Calculated properties

[ωB97M-V//ωB97X-D3(BJ)] gaseous PH2F, name: fluorophosphine: change in the cation's energy on relaxing from the neutral's geometry = -0.64 eV
[ωB97M-V//ωB97X-D3(BJ)] gaseous ZnMeEt, name: ethyl(methyl)zinc: change in the cation's energy on relaxing from the neutral's geometry = -0.50 eV
[ωB97M-V//ωB97X-D3(BJ)] gaseous CuCl(N2), name: chloro(dinitrogen)copper: change in the cation's energy on relaxing from the neutral's geometry = -0.03 eV, change in the anion's energy on relaxing from the neutral's geometry = -0.36 eV
[ωB97M-V//ωB97X-D3(BJ)] gaseous HfH2F, name: fluorodihydridohafnium (remark: a structure keeps a stray imaginary mode): change in the cation's energy on relaxing from the neutral's geometry = -0.56 eV, change in the anion's energy on relaxing from the neutral's geometry = -0.04 eV
[ωB97M-V//ωB97X-D3(BJ)] gaseous BHI2, name: diiodoborane: change in the cation's energy on relaxing from the neutral's geometry (the cation is rearranged) = -0.30 eV, change in the anion's energy on relaxing from the neutral's geometry = -0.25 eV
[ωB97M-V//ωB97X-D3(BJ)] gaseous Zn(EtCp)2, name: bis(ethylcyclopentadienyl)zinc: change in the cation's energy on relaxing from the neutral's geometry = -0.35 eV
[ωB97M-V//ωB97X-D3(BJ)] gaseous Ir(OAc), name: (acetato)iridium (remark: a ground state's spin is unsure; not a one-electron transition, so may not be a spectrum's first strong band): change in the cation's energy on relaxing from the neutral's geometry = -0.62 eV
[ωB97M-V//ωB97X-D3(BJ)] gaseous AlH3(PH3), name: trihydrido(phosphine)aluminium: change in the cation's energy on relaxing from the neutral's geometry = -1.15 eV